Crystal & Symmetry & System & Theory & Remark & ΔE$_f$ [eV] \\
\hline
Sn$_5$S$_6$Se$_4$ & No. 156 & V$_\text{S}$ (q = 0) (site 2 of 6), 45-atom cell, from the pure elements & rVV10 & - & 1.2 \\
Ti$_2$WMoTe$_8$ & No. 187 & V$_\text{Ti}$ (q = 0), 48-atom cell, from the pure elements & HSE06 & doubtful: it includes the strain energy of another functional's geometry & 3.2 \\
V$_6$AuSi & No. 200 & Au$_\text{Si}$ (q = 0), 32-atom cell, from the pure elements & PBEsol & - & 1.0 \\
TlPdF$_3$ & No. 221 & V$_\text{Pd}$ (q = 0), 40-atom cell, from the pure elements & HSE06 & doubtful: it includes the strain energy of another functional's geometry & -2.2 \\
Ti$_2$ZnSb$_3$ & No. 115 & V$_\text{Sb}$ (q = 0) (5-fold site), 24-atom cell, from the pure elements & LDA & doubtful: it includes the strain energy of another functional's geometry & 2.9 \\
V$_3$Mo$_3$Sn$_2$ & No. 155 & Va$_\text{V}$ (q = 0), 32-atom cell, from the pure elements & r2SCAN & - & 2.6 \\
Ca$_3$SnF$_2$ & No. 63 & V$_\text{F}$ (q = 0), 24-atom cell, from the pure elements & SevenNet-0 (machine-learned potential) & - & 5.8 \\
Ta2W2Se5Te3 & P1 & neutral W vacancy (next to 3 Se and 3 Te), 24-atom cell, from the pure elements & r2SCAN+rVV10 & - & 1.8 \\